{"compound": "paraguanajuatite (Bi2Se3)", "system": "Zr-on-Bi substitution (ZrBi)", "method": "DD-RSH-CAM", "minimum Zr–Se interatomic distance in charge state +1 [Å]": 2.68, "Zr displacement from the ideal lattice site, charge state +1 [Å]": 0.18}